First-principles data

## H2 on the Al/Ni-terminated (110) surface of NiAl at an initial I coverage of 7.5 atoms nm⁻², periodic surface cell of 0.94 square nanometres
RPBE//rev-vdW-DF2 results
remark: a rough estimate, and no saddle
energy barrier for the molecule to penetrate the adlayer, relative to the gas phase: 1.13 eV